crystal, space group, system, theory, remark, density of electronic states g(E) within roughly 0.4 eV on either side of the Fermi level [states/eV per atom]
Sc2Hf2N3 (scandium hafnium nitride), P-1, "neutral hafnium vacancy (VHf), 28 atoms/cell", r2SCAN, -, 0.322
Ca-Ag-In compound CaAg2In2, Fmmm, -, r2SCAN, -, 0.413
CaCo4P2 (calcium cobalt phosphide), P42/mnm, "neutral cobalt vacancy (VCo), 28 atoms/cell", SOGGA, -, 0.983
Ta4MoSi3C8, P3m1, "B substituting for C (site 4 of 8), 1 in 24", r2SCAN, -, 0.389
Sr2Pt3AgSn4, P-4m2, "neutral Sr vacancy, 30-atom cell", HISS, -, 0.384
Mg-Au-Ga compound Mg5Au6Ga, C2/m, -, HSE03, doubtful, 0.287
Mg-Ag-Sn compound MgAg8Sn2, C2/m, -, HSE06, -, 0.231
Hf-In compound Hf5In3, P63/mcm, "neutral hafnium self-interstitial (Hf(i)), 32 atoms/cell", vdW-DF-C09, -, 0.909